Computed values

Compound & Space group & System & Method & Density of states N(E) averaged over approximately EF ± 0.2 eV [states/eV per atom] \\
\hline
Pt2AgAu5 & I4/mmm & -3% axial strain in the [110] direction & r2SCAN+rVV10 & 0.380 \\